DFT results

* C [Fd-3m], Mg on C's site next to Mg on C's site, charge -2, atom: Mg with 9 C at 1.82 to 2.11 Å and 1 Mg at 2.12 Å, part of the defect: PBEsol ΔSCF on r2SCAN geometries (remark: such values missed their lab check, which had only other elements; one k-point can split like atoms by about 0.3 eV; the frozen core may make Mg's shifts 10 to 20% too large) Mg 2p binding energy minus that of magnesium substituting for carbon in charge state -2 2.66 eV
* GaAs, substitutional Mg impurity at the Ga site neighboring a substitutional B impurity at the Ga site, charge -1, atom: Mg with 4 As at 2.54 to 2.56 Å, part of the defect: PBEsol ΔSCF on r2SCAN geometries (remark: such values missed their lab check, which had only other elements; one k-point can split like atoms by about 0.3 eV; the frozen core may make Mg's shifts 10 to 20% too large) Mg 2p binding energy minus that of magnesium substituting for gallium in charge state -1 0.07 eV
* h-BN [P63/mmc], Mg on B's site next to Si on B's site, at the measured lattice, charge 0, atom: Mg with 4 N at 1.89 to 2.30 Å, part of the defect: HSE06 ΔSCF on r2SCAN geometries (remark: such values missed their lab check, which had only other elements; the frozen core may make Mg's shifts 10 to 20% too large) Mg 2p binding energy minus that of magnesium substituting for boron in charge state -1 1.47 eV
* β-Ga2O3 [C2/m], substitutional N impurity at the O site neighboring a substitutional Mg impurity at the Ga site, charge 0, on the O site with 3 Ga at 1.84 to 1.94 Å and the Ga site with 6 O at 1.94 to 2.07 Å, atom: Mg with 5 O at 2.00 to 2.13 Å and 1 N at 2.12 Å, part of the defect: PBEsol ΔSCF on r2SCAN geometries (remark: such values missed their lab check, which had only other elements; the frozen core may make Mg's shifts 10 to 20% too large) Mg 2p binding energy minus that of magnesium substituting for gallium in charge state -1 0.22 eV
* rhombohedral LaAlO3 [R-3c], Mg on Al's site next to interstitial H, charge -2, atom: Mg with 6 O at 1.99 to 2.06 Å and 1 H at 2.09 Å, part of the defect: PBEsol ΔSCF on r2SCAN geometries (remark: such values missed their lab check, which had only other elements; the frozen core may make Mg's shifts 10 to 20% too large) Mg 2p binding energy minus that of magnesium substituting for aluminum in charge state -1 0.06 eV
* GaP, P vacancy neighboring a substitutional Mg impurity at the Ga site, charge -2, atom: Mg with 3 P at 2.52 to 2.62 Å and 1 Ga at 2.87 Å, part of the defect: PBEsol ΔSCF on r2SCAN geometries (remark: such values missed their lab check, which had only other elements; one k-point can split like atoms by about 0.3 eV; the frozen core may make Mg's shifts 10 to 20% too large) Mg 2p binding energy minus that of magnesium substituting for gallium in charge state -1 0.47 eV
* tetragonal SrTiO3 [I4/mcm], Mg on Ti's site next to a vacancy of O, charge 0, on the O site with 2 Ti at 1.96 Å and 4 Sr at 2.76 Å, atom: Mg with 5 O at 1.93 to 2.00 Å, part of the defect: PBEsol ΔSCF on r2SCAN geometries (remark: such values missed their lab check, which had only other elements; the frozen core may make Mg's shifts 10 to 20% too large) Mg 2p binding energy minus that of magnesium substituting for titanium in charge state -2 0.34 eV
* m-HfO2, substitutional Zr impurity at the Hf site neighboring a substitutional Mg impurity at the Hf site, charge -2, atom: Mg with 7 O at 2.02 to 2.50 Å, part of the defect: r2SCAN ΔSCF (remark: such values missed their lab check, which had only other elements; the frozen core may make Mg's shifts 10 to 20% too large) Mg 2p binding energy minus that of magnesium substituting for hafnium in charge state -2 0.04 eV, Mg 2p initial-state CLS vs. Mg_Hf (q = -2) 0.05 eV, final-state contribution to the Mg 2p core-level shift relative to Mg on the Hf site in charge state -2 -0.01 eV
* AlN, substitutional Mg impurity at the Al site neighboring a substitutional B impurity at the Al site, charge -1, atom: Mg with 4 N at 2.01 to 2.07 Å, part of the defect: HSE06 ΔSCF on r2SCAN geometries (remark: such values missed their lab check, which had only other elements; the frozen core may make Mg's shifts 10 to 20% too large) Mg 2p binding energy minus that of magnesium substituting for aluminum in charge state -1 0.12 eV